DFT results

rutile TiO2 with 4 In for Ti and 2 O vacancies in 8 formula units, lowest arrangement found, stress-free, space group Imma, the ideal rutile cell's axes a ≤ b, single domain at 0 K and fixed strain / r²SCAN+rVV10 with PBEsol's Born charges and ε∞ (remark: this method missed its lab check; the rutile cell is probably only metastable; undoped rutile TiO2 comes out much too soft) / large-signal permittivity along c over ±1 MV/cm 25.6 / change in c-axis polarization from 0 to 1 MV/cm 2.18 μC/cm2 / stored energy density ∫E dP from 0 to 1 MV/cm along c 1.08 J/cm³